We ran HSE06 on zinc tellurite (#61) and found that its calculated band-gap energy is 4.91 eV.